Calculated properties

## OH-terminated α-cristobalite SiO2(101) with 4.9 single Si-OH groups per nm², band of the bend of OH bonded to Si (mixed with the Si-O stretch of OH bonded to Si; motion of the slab's own bonds; 3 modes per cell) at the reacting site before the step O-H* + Hf(OMe)4 → O-Hf(OMe)3* + MeOH, lateral cell size 1.6 nm²
r2SCAN+rVV10 results
remark: not checked against measurements
infrared intensity (per cell, field normal to the surface): 6.5 km/mol